Calculated properties

With r²SCAN, we obtain for Mo13Mn3 (space group Amm2) a worst-axis resistivity scaling figure of merit ρ0 × λ of 17.9 ×10⁻¹⁶ Ω m² and a spin polarisation of the current of 2 %.

Calculations on ZrNi2Al3 (space group P6/mmm) with r²SCAN yield an avg. Bader charge (Zr) of 1.58 e, an avg. Bader charge (Ni) of -2.93 e and an avg. Bader charge (Al) of 1.43 e.

Calculations on CeNCl (space group P4/nmm) with HSE yield a computed band gap of 2.47 eV.

With r2SCAN+rVV10 shifted to the HSE06 gap, we obtain for C10H6CuN6O8 (space group P-1) a refractive index at 589 nm in a direction 38° from the a axis of 1.59, a refractive index at 589 nm in a direction 56° from the a axis of 1.81 and a RI at 589 nm (41° from the c axis) of 1.88.